Calculated properties

Crystal & Theory & Remark & Result & experiment \\
\hline
junction between In0.0625Al0.9375As0.4375P0.5625 and AlAs1−xPx (x = 0.3125), pseudomorphic on GaAs0.875Sb0.125(001) & HSE06 with spin–orbit coupling & - & electron barrier from the first layer into the second 0.0514 eV; hole barrier from the first layer into the second -0.0460 eV; theoretical first layer's gap 1.83 eV; theoretical second layer's gap 1.84 eV & - \\
GaAs/In0.8125Ga0.1875P on In0.8125Ga0.1875P(001) & HSE06 with spin–orbit coupling & - & electron barrier from the first layer into the second 0.0810 eV; hole barrier from the first layer into the second 0.534 eV; theoretical first layer's gap 0.912 eV; theoretical second layer's gap 1.53 eV & - \\
junction between ZnO and MgxZn1−xO (x = 0.375), pseudomorphic on Mg0.375Zn0.625O(0001) & HSE06 with spin–orbit coupling & - & electron barrier from the first layer into the second 0.503 eV; theoretical first layer's gap 2.47 eV; theoretical second layer's gap 3.34 eV & - \\
KTa0.5Nb0.5O3/KNbO3 on KTa0.5Nb0.5O3(001) & a dielectric-dependent hybrid with spin–orbit coupling & this method failed a lab check: barrier for electrons & electron barrier from the first layer into the second -0.298 eV & - \\
GaAs0.875P0.125/Al0.1875Ga0.8125As on GaAs(001) & HSE06 with spin–orbit coupling & - & electron barrier from the first layer into the second 0.0571 eV; hole barrier from the first layer into the second 0.0760 eV; theoretical first layer's gap 1.40 eV; theoretical second layer's gap 1.53 eV & - \\
junction between GaAs and AlAs, pseudomorphic on GaAs0.75P0.25(001) & HSE06 with spin–orbit coupling & - & electron barrier from the first layer into the second -0.0706 eV; hole barrier from the first layer into the second 0.597 eV; theoretical first layer's gap 1.36 eV; theoretical second layer's gap 1.89 eV & the interface of GaAs with AlAs: conduction band offset = 0.29 eV (AlAs's edge is the higher, 300 K), valence band offset = 0.5 eV (in size) \\
junction between CdS1−xSex (x = 0.8125) and InAs0.125P0.75Sb0.125, pseudomorphic on GaSb(110) & HSE06 with spin–orbit coupling & this method failed a lab check: barrier for electrons & electron barrier from the first layer into the second -0.0799 eV & - \\
junction between InAs and Al0.6875Ga0.3125P0.0625Sb0.9375, pseudomorphic on InP(001) & HSE06 with spin–orbit coupling & - & electron barrier from the first layer into the second 1.08 eV; hole barrier from the first layer into the second -0.380 eV; theoretical first layer's gap 0.319 eV; theoretical second layer's gap 1.02 eV & - \\
junction between MgSe1−xTex (x = 0.3125) and CdS, pseudomorphic on InP(001) & HSE06 with spin–orbit coupling & - & electron barrier from the first layer into the second -1.29 eV; hole barrier from the first layer into the second 0.705 eV; theoretical first layer's gap 2.68 eV; theoretical second layer's gap 2.09 eV & - \\
junction between InxAl1−xN (x = 0.0625) and AlxGa1−xN (x = 0.5), pseudomorphic on GaN(0001) & HSE06 with spin–orbit coupling & - & electron barrier from the first layer into the second -0.390 eV; theoretical first layer's gap 4.72 eV; theoretical second layer's gap 4.12 eV & - \\
InP/In0.5Al0.3125Ga0.1875As on InP(110) & HSE06 with spin–orbit coupling & - & electron barrier from the first layer into the second -0.00310 eV; hole barrier from the first layer into the second -0.276 eV; theoretical first layer's gap 1.38 eV; theoretical second layer's gap 1.11 eV & - \\
junction between InxGa1−xP (x = 0.5625) and GaAs, pseudomorphic on GaAs(001) & HSE06 with spin–orbit coupling & - & electron barrier from the first layer into the second -0.102 eV; hole barrier from the first layer into the second -0.428 eV; theoretical first layer's gap 1.84 eV; theoretical second layer's gap 1.30 eV & - \\
junction between GaAs1−xPx (x = 0.75) and InxAl1−xP (x = 0.0625), pseudomorphic on In0.1875Ga0.8125P(001) & HSE06 with spin–orbit coupling & - & electron barrier from the first layer into the second -0.538 eV; hole barrier from the first layer into the second 0.694 eV; theoretical first layer's gap 2.02 eV; theoretical second layer's gap 2.18 eV & - \\
junction between Si and Si1−xGex (x = 0.8125), pseudomorphic on Ge(001) & HSE06 with spin–orbit coupling & - & electron barrier from the first layer into the second 0.761 eV; hole barrier from the first layer into the second -0.406 eV; theoretical first layer's gap 0.469 eV; theoretical second layer's gap 0.824 eV & - \\
Al0.5625Ga0.4375As0.4375Sb0.5625/Hg0.25Mg0.75S0.875Te0.125 on InP(110) & HSE06 with spin–orbit coupling & this method failed a lab check: barrier for electrons & electron barrier from the first layer into the second -0.674 eV & - \\
junction between AlxGa1−xAs (x = 0.875) and AlAs, pseudomorphic on AlAs(001) & HSE06 with spin–orbit coupling & - & electron barrier from the first layer into the second -0.0677 eV; hole barrier from the first layer into the second 0.0774 eV; theoretical first layer's gap 1.98 eV; theoretical second layer's gap 1.99 eV & - \\